Computed values

Crystal; Symmetry; System; Theory; Remark; Result
In₃PAs₂; No. 119; neutral As vacancy (VAs), (001)-oriented, in-plane biaxial strain of -1.5%, supercell size 30 atoms; hybrid DFT (HSE06); doubtful; total magnetic moment per cell 1 μ_B
PdSeS; Pca21; -; DFT-PBEsol; -; softest optical mode frequency at q = 0 (negative if unstable) 29.57 cm^-1
AgGaSn₂O₆; No. 146; neutral antisite Ga on the Ag sublattice (GaAg), 40-site supercell; DFT-PBE; doubtful: the average over energy may be far from the value at the Fermi level itself, and can even change the other way; density of electronic states g(E) within roughly 0.4 eV on either side of the Fermi level 0.065 states/eV per atom
ZnSiO₃(100) surface; No. 12; d_slab = 17.8 Å; DFT-PBE; -; "average distance from each atom to its closest neighbor 1.812 Å; slab thickness between the outermost nuclei 17.13 Å; shortest interatomic contact 1.660 Å"
ZrCuSn₂(100) surface; No. 129; d_slab = 4.1 Å; vdW-DF-C09; -; workfunction 4.11 eV
Fe₃Co₂(010) surface; No. 69; d_slab = 7.9 Å; DFT-PBEsol; doubtful; net magnetic moment μ 2.31 μB per atom
Hf2SSe3; Pm; sheet, 2 layers; r2SCAN+rVV10; doubtful; VBM depth below vacuum 6.03 eV
Cr2Te3; R-3; (11-20) surface, 6.8 Å film; DFT-PBEsol; -; "density of electronic states g(E) within roughly 0.2 eV on either side of the Fermi level 0.405 states/eV per atom; electron spin polarization in an energy window around EF 85.04 %; maximum spin magnetic moment on a single atom 3.076 μ_B"
tetragonal rutile VO₂; -; -; DFT-PBE; -; "density of electronic states g(E) within roughly 0.4 eV on either side of the Fermi level 0.500 states/eV per atom; electron spin polarization in an energy window around EF 86.36 %; maximum spin magnetic moment on a single atom 1.022 μ_B"
zinc-blende InSb; -; Cd incorporated on the In sublattice (CdIn), 1/16 substitution; DFT-PBEsol; -; substitutional energy 0.37 eV
Pd; -; thin (10-10)-oriented layer, thickness ~9 Å, Cu replacing the outermost Pd atoms; DFT (r2SCAN); -; workfunction 4.77 eV
TlBiS2; R-3m; neutral S-on-Bi antisite, 28-atom cell, from the pure elements; DFT (LDA); doubtful; formation energy 2.33 eV
BaBiS₂F; -; 2D sheet; DFT-PBEsol; -; theoretical band gap Eg 0.88 eV
2H-TaS₂; -; 2D sheet, 3L; PBE+D3(BJ); -; density of electronic states g(E) within roughly 0.2 eV on either side of the Fermi level 0.746 states/eV per atom
NaOH; No. 57; Li incorporated on the Na sublattice (LiNa), 1/8 substitution; PET-OMAD-S (machine-learned potential); -; substitutional energy -0.38 eV
In₃Ga₂Al₃P₇N; No. 8; -; DFT (r2SCAN); doubtful: it includes the strain energy of another functional's geometry; E_mix (ref. In₃Ga₂Al₃P₈ and In₃Ga₂Al₃N₈, both Cm) 91.25 meV atom⁻¹